Calculated properties

compound; case; functional; remark; quadrupole coupling C_Q of ¹⁷O [MHz]
a-GaZnO (Ga:Zn = 5:1); O atom (bonded to 2 Ga and 1 Zn at 1.81 to 1.92 Å), quenched sample no. 7, free of defects; r²SCAN with semicore states; "such values missed their lab check; a learned potential made the glass"; 6.86
a-GaZnO (Ga:Zn = 1:1); "O atom (bonded to 1 Ga and 3 Zn; 3.08 Å from the defect) at an O vacancy with one H 2.5 Å away (charge -1; as H on metal; the missing O was bonded to 1 Ga and 2 Zn; the metals nearest to the vacant site are Ga at 1.6 Å, Zn at 1.7 Å, Zn at 2.2 Å, Ga at 2.9 Å and Ga at 3.3 Å)"; LAK on r²SCAN geometries; "such values missed their lab check; a learned potential made the glass; metals trap two of the electrons"; 1.84